First-principles data

Q: What does r²SCAN give for a (010) slab of orthorhombic Nb3Pd intermetallic (Cmmm, #65)?
A: The E_surf is 2.24 J m⁻².

Task: estimate the isotropic Eliashberg theory in r2SCAN result for orthorhombic titanium niobium boride TiNbB2 (Amm2, #38).
Answer: r2SCAN superconducting transition temperature from isotropic Eliashberg theory 0.0 K

Task: estimate the r²SCAN result for orthorhombic YAu3Ga2 intermetallic (Pnma, #62).
Answer: ρ 11.58 g/cm3, E_hull (compound itself excluded from the hull) 16 meV per atom, atomization energy per atom 3.92 eV per atom and DOS at the Fermi level 0.28 per eV per atom

Task: estimate the r2SCAN+rVV10 result for monoclinic indium selenide In2Se5 (C2/m, #12).
Answer: mean atomic volume 27.2 Å³/atom

Q: What does r²SCAN give for monazite-type CaSeO4?
A: The bulk elastic modulus is 70 GPa.

Task: estimate the r²SCAN result for a (001) slab of monoclinic Fe6Ga2Al intermetallic (C2/m, #12).
Answer: E_surf 1.71 J m⁻²

Q: What does AMSET without the carriers' screening of phonons (r2SCAN's bands fitted to HSE06's, with spin-orbit coupling) give for rhombohedral strontium gallium nitride SrGa2N2 (R-3m, #166)?
A: The fraction of hole scattering due to polar phonons in the pure crystal at 300 K is 98 %, the p-type power factor anisotropy at 300 K (AMSET, best-axis peak over worst-axis value at the same doping) is 6.4, the peak thermoelectric power factor (PF) for holes along the most favorable axis calculated with AMSET at 300 K is 13.6 μW/(cm K²), the σ (p = 10¹⁹ cm⁻³, 300 K, AMSET) is 183 S/cm and the AMSET-calculated mobility at 300 K for a hole concentration of 10¹⁹ cm⁻³ is 114 cm²/(V s).

Q: What does r2SCAN+rVV10 give for a (10-14) slab of rhombohedral tin arsenide Sn4As3 (R-3m, #166)?
A: The electron work function is 4.31 eV.

Task: estimate the HSE result for trigonal lanthanum magnesium titanium oxide La10MgTi7O30 (P3, #143).
Answer: mean atomic volume 12.3 Å³/atom

Task: estimate the HSE result for orthorhombic InZnON (Pca21, #29).
Answer: a-axis lattice thermal conductivity at 300 K (BTE, HSE06) 27.04 W m-1 K-1, κ_lat along the b axis at 300 K from the phonon Boltzmann equation in HSE06 25.03 W m-1 K-1, HSE06 lattice thermal conductivity κ_lat in the c direction at 300 K from the phonon Boltzmann equation 29.89 W m-1 K-1, mean free path above which phonons carry half of the heat at 300 K (Boltzmann transport, HSE06) 181.7 nm, isotopically pure mean κ_L at 300 K (HSE06, BTE) 28.30 W m-1 K-1 and HSE06-BTE ratio of four-phonon to total scattering for heat-conducting modes at T = 300 K 6.6 %

Q: What does r²SCAN give for a (001) slab of tetragonal magnesium mercury sulfide MgHg3S4 (I-42m, #121)?
A: The E_vac − E_VBM is 6.04 eV.

Task: estimate the r2SCAN+U result for rhombohedral Fe2S3O12 (R-3, #148).
Answer: G-modulus 36 GPa and Young's modulus 87 GPa